At the r2SCAN meta-GGA level, NaOsF<sub>8</sub> (#129) shows a Neel temperature of 8.2 K, a mean field temperature of 18 K, a Curie Weiss temperature of -13 K, a magnon bandwidth of 10 meV, a fastest magnon speed of 5.8 km/s and a slowest magnon speed of 1.8 km/s.